Calculated properties

When the reaction [V(H2O)6]³⁺ + C2H6O7P2²⁻ ⇌ [V(C2H6O7P2)(H2O)4]⁺ + 2 H2O in aqueous solution (ligand, in any protonation state: 1-hydroxyethane-1,1-diphosphonate) is calculated with LC-ωPBE-D3(BJ)/SMD//B3LYP-D4 with no outer waters (remark: the same calculation in ωB97M-V/SMD missed its lab check; the method's mean absolute error on like measurements is 10.4 log units), the log10 of the stability constant at 25 °C is 26.3. When the ligand substitution [Rh(H2O)6]³⁺ + SO4²⁻ → [Rh(SO4)(H2O)5]⁺ + H2O in water (ligand, in any protonation state: sulfate) is calculated with ωB97M-V/SMD//B3LYP-D4 with 12 explicit outer waters (remark: this method missed its lab check; the method's mean absolute error on like measurements is 2.5 log units), the log10 of the stability constant at 25 °C is 6.7 and the Δ_rG° at 25 °C is -38.5 kJ/mol. We ran r²SCAN-D4/SMD//B3LYP-D4 with no outer waters on the displacement of 3 H2O from [Hg(C3H4N2)(H2O)5]²⁺(aq) by C3H4N2(aq) to form [Hg(C3H4N2)2(H2O)2]²⁺(aq) (ligand, in any protonation state: pyrazole) (remark: the same calculation in ωB97M-V/SMD missed its lab check; the method's mean absolute error on like measurements is 10.1 log units) and found that its log10 of the stability constant at 25 °C is 7.9. When the reaction [Ti(H2O)6]³⁺ + C4H4O6²⁻ ⇌ [Ti(C4H4O6)(H2O)4]⁺ + 2 H2O in aqueous solution (ligand, in any protonation state: L-tartrate) is calculated with r²SCAN-D4/SMD//B3LYP-D4 with no outer waters (remark: the same calculation in ωB97M-V/SMD missed its lab check; the method's mean absolute error on like measurements is 10.1 log units), the log10 of the stability constant at 25 °C is 21.9. When the aqueous-phase ligand substitution [Cu(H2O)6]²⁺ + C6H8N3O2⁻ → [Cu(C6H8N3O2)(H2O)4]⁺ + 2 H2O (ligand, in any protonation state: L-histidinate) is calculated with PBE0-D3(BJ)/SMD//B3LYP-D4 with 12 explicit outer waters (remark: the same calculation in ωB97M-V/SMD missed its lab check; the method's mean absolute error on like measurements is 3.3 log units), the log10 of the stability constant at 25 °C is 16.9. We ran PBE0-D3(BJ)/SMD//B3LYP-D4 with no outer waters on the reaction [Mn(H2O)6]³⁺ + C3H2O4²⁻ ⇌ [Mn(C3H2O4)(H2O)4]⁺ + 2 H2O in aqueous solution (ligand, in any protonation state: malonate) (remark: the same calculation in ωB97M-V/SMD missed its lab check; the method's mean absolute error on like measurements is 10.0 log units) and found that its log10 of the stability constant at 25 °C is 34.6.